DFT results

Q: What does r²SCAN and r²SCAN+rVV10 give for ZnCl2 (Pna21)?
A: The electronic permittivity is 2.98, the ionic permittivity is 2.21, the refractive index is 1.73, the birefringence is 0.021, the reflectance below the gap is 0.071 and the electronic polarisability is 6.88 Å³ per formula unit.
Measurements on ZnCl2 (α, I-42d) find a refractive index of 1.713 (at 589 nm, higher of two principal indices).

Q: What does hybrid DFT (HSE06) give for barium vanadium tungsten oxide (BaVWO₆) (C2)?
A: The electronic permittivity is 4.07, the refractive index is 2.02, the birefringence is 0.355, the reflectance below the gap is 0.114 and the electronic polarisability is 16.0 Å³ per formula unit.

Task: estimate the hybrid DFT (HSE06) result for C6H6NO6PZn (P21/m).
Answer: electronic permittivity 2.71, refractive index 1.65, birefringence 0.278, reflectance below the gap 0.060 and electronic polarisability 18.3 Å³ per formula unit

Task: estimate the hybrid DFT (HSE06) result for SrZn₃C₄O₁₂ (R32).
Answer: electronic permittivity 2.90, refractive index 1.70, birefringence 0.185, reflectance below the gap 0.067 and electronic polarisability 19.5 Å³ per formula unit

Task: estimate the hybrid DFT (HSE06) result for BaPO₃F (P2₁/c).
Answer: electronic permittivity 2.54, refractive index 1.59, birefringence 0.013, reflectance below the gap 0.052 and electronic polarisability 7.30 Å³ per formula unit

Q: What does r²SCAN and r²SCAN+rVV10 give for calcium tin fluoride (CaSn₂F₆) (P1̄)?
A: The electronic permittivity is 3.08, the ionic permittivity is 9.21, the refractive index is 1.76, the birefringence is 0.082, the reflectance below the gap is 0.075 and the electronic polarisability is 14.1 Å³ per formula unit.

Q: What does hybrid DFT (HSE06) give for SrBiO3 (C2/c)?
A: The electronic permittivity is 5.85, the refractive index is 2.42, the birefringence is 0.090, the reflectance below the gap is 0.172 and the electronic polarisability is 11.5 Å³ per formula unit.

Q: What does DFT (r2SCAN) give for Ho₂O₂CN₂ (P3̄m1)?
A: The electronic permittivity is 3.82, the ionic permittivity is 6.95, the refractive index is 1.95, the birefringence is 0.291, the reflectance below the gap is 0.104 and the electronic polarisability is 11.0 Å³ per formula unit.

Q: What does DFT (r2SCAN) give for zinc indium oxide (Zn₄In₂O₇) (P6₃/mmc)?
A: The electronic permittivity is 4.46, the ionic permittivity is 8.80, the refractive index is 2.11, the birefringence is 0.019, the reflectance below the gap is 0.128 and the electronic polarisability is 21.0 Å³ per formula unit.

Q: What does hybrid DFT (HSE06) give for α-Dy₂S₃?
A: The electronic permittivity is 6.89, the refractive index is 2.62, the birefringence is 0.076, the reflectance below the gap is 0.201 and the electronic polarisability is 17.0 Å³ per formula unit.
In experiments on Dy2S3 (γ, Th3P4-defect structure, I-43d), the electronic permittivity is 7.8.

Task: estimate the r²SCAN+U and HSE06 result for zirconium vanadium oxide (ZrVO₄) (C2/m).
Answer: electronic permittivity 4.30, ionic permittivity 11.4, refractive index 2.07, birefringence 0.096, reflectance below the gap 0.122 and electronic polarisability 9.86 Å³ per formula unit

Task: estimate the DFT (r2SCAN) result for zinc gallium rhodium oxide (Zn₃GaRhO₆) (R3m).
Answer: electronic permittivity 5.05, ionic permittivity 4.95, refractive index 2.25, birefringence 0.229, reflectance below the gap 0.148 and electronic polarisability 16.9 Å³ per formula unit

Task: estimate the DFT (r2SCAN) result for RuSeS (P2₁3).
Answer: electronic permittivity 15.5, ionic permittivity 3.80, refractive index 3.93, birefringence 0.000, reflectance below the gap 0.354 and electronic polarisability 9.66 Å³ per formula unit

Task: estimate the r²SCAN and r²SCAN+rVV10 result for SrGe₂S₅ (Fd3̄m) (remark: has imaginary modes).
Answer: electronic permittivity 4.87, refractive index 2.21, birefringence 0.000, reflectance below the gap 0.142, electronic polarisability 26.5 Å³ per formula unit and highest polar longitudinal frequency 459 cm-1

Task: estimate the DFT (r2SCAN) result for cubic TiPbO₃ (Pm3̄m) (remark: has imaginary modes).
Answer: electronic permittivity 7.59, refractive index 2.75, birefringence 0.000, reflectance below the gap 0.218, electronic polarisability 9.99 Å³ per formula unit and highest polar longitudinal frequency 672 cm-1
Experiment gives TiPbO3 (P4mm) an electronic permittivity of 6.25. Experiment gives TiPbO3 (tetragonal, P4mm) a refractive index of 2.75 (at 589 nm).

Task: estimate the hybrid DFT (HSE06) result for Y₂CoS₂O₁₄Te₂ (P1̄).
Answer: electronic permittivity 3.17, refractive index 1.78, birefringence 0.101, reflectance below the gap 0.079 and electronic polarisability 28.7 Å³ per formula unit

Task: estimate the hybrid DFT (HSE06) result for RbNi(CN)2Br (I4/mmm).
Answer: electronic permittivity 3.03, refractive index 1.74, birefringence 0.032, reflectance below the gap 0.073 and electronic polarisability 13.8 Å³ per formula unit

Q: What does hybrid DFT (HSE06) give for Ag3CrO4F (P-43m)?
A: The electronic permittivity is 4.57, the refractive index is 2.14, the birefringence is 0.000, the reflectance below the gap is 0.132 and the electronic polarisability is 16.5 Å³ per formula unit.

Q: What does r²SCAN and r²SCAN+rVV10 give for InAsS₄ (I4̄)?
A: The electronic permittivity is 5.52, the ionic permittivity is 3.53, the refractive index is 2.35, the birefringence is 0.069, the reflectance below the gap is 0.162 and the electronic polarisability is 21.8 Å³ per formula unit.

Q: What does r²SCAN and r²SCAN+rVV10 give for C12H22CaO14 (C2)?
A: The electronic permittivity is 2.51, the ionic permittivity is 1.35, the refractive index is 1.59, the birefringence is 0.078, the reflectance below the gap is 0.051 and the electronic polarisability is 31.6 Å³ per formula unit.

Task: estimate the DFT (r2SCAN) result for LaTaN3 (Cm).
Answer: electronic permittivity 8.93, ionic permittivity 25.7, refractive index 2.99, birefringence 0.125, reflectance below the gap 0.248 and electronic polarisability 11.8 Å³ per formula unit

Q: What does hybrid DFT (HSE06) give for YPSe₃S (P1̄)?
A: The electronic permittivity is 5.59, the refractive index is 2.36, the birefringence is 0.301, the reflectance below the gap is 0.164 and the electronic polarisability is 22.4 Å³ per formula unit.

Task: estimate the DFT (r2SCAN) result for barium hafnium titanium oxide (Ba₂HfTiO₆) (P4mm).
Answer: electronic permittivity 4.77, ionic permittivity 40.5, refractive index 2.18, birefringence 0.071, reflectance below the gap 0.138 and electronic polarisability 18.3 Å³ per formula unit

Task: estimate the hybrid DFT (HSE06) result for LiC3O3N3H3Cl (R3m).
Answer: electronic permittivity 2.52, refractive index 1.59, birefringence 0.270, reflectance below the gap 0.052 and electronic polarisability 12.7 Å³ per formula unit

Task: estimate the hybrid DFT (HSE06) result for YScO2Te (P21/m).
Answer: electronic permittivity 5.90, refractive index 2.43, birefringence 0.231, reflectance below the gap 0.174 and electronic polarisability 13.9 Å³ per formula unit

Q: What does r²SCAN and r²SCAN+rVV10 give for monoclinic SnCsCl₃?
A: The electronic permittivity is 3.34, the ionic permittivity is 4.66, the refractive index is 1.83, the birefringence is 0.179, the reflectance below the gap is 0.086 and the electronic polarisability is 17.3 Å³ per formula unit.

Task: estimate the DFT (r2SCAN) result for BaCa(CO3)2 (P21/m).
Answer: electronic permittivity 2.73, ionic permittivity 5.64, refractive index 1.65, birefringence 0.161, reflectance below the gap 0.061 and electronic polarisability 11.7 Å³ per formula unit
In the lab, BaCa(CO3)2 (P21/m) shows a refractive index of 1.525 (barytocalcite, at 589 nm, least principal value).

Task: estimate the hybrid DFT (HSE06) result for CsNa₃P₄O₁₂·4H₂O (Imm2).
Answer: electronic permittivity 2.16, refractive index 1.47, birefringence 0.017, reflectance below the gap 0.036 and electronic polarisability 25.8 Å³ per formula unit

Task: estimate the hybrid DFT (HSE06) result for potassium gold selenide (K₃AuSe₂) (R3̄c).
Answer: electronic permittivity 3.49, refractive index 1.87, birefringence 0.361, reflectance below the gap 0.092 and electronic polarisability 22.1 Å³ per formula unit

Q: What does DFT (r2SCAN) give for barium phosphide (Ba₃P₁₄) (P2₁/c)?
A: The electronic permittivity is 6.69, the ionic permittivity is 5.66, the refractive index is 2.59, the birefringence is 0.116, the reflectance below the gap is 0.196 and the electronic polarisability is 68.9 Å³ per formula unit.

Task: estimate the DFT (r2SCAN) result for hafnium titanium oxide (HfTiO₄) (I4₁md).
Answer: electronic permittivity 5.57, refractive index 2.36, birefringence 0.157, reflectance below the gap 0.164, electronic polarisability 9.93 Å³ per formula unit and highest polar longitudinal frequency 759 cm-1
Experimentally, HfTiO4 (orthorhombic, Pbcn) has a refractive index of 2.2 (film, at 550 nm, annealed, XPS Hf:Ti 0.38:0.62).

Task: estimate the hybrid DFT (HSE06) result for BaMgSiO4 (P63).
Answer: electronic permittivity 2.71, refractive index 1.65, birefringence 0.001, reflectance below the gap 0.060 and electronic polarisability 9.13 Å³ per formula unit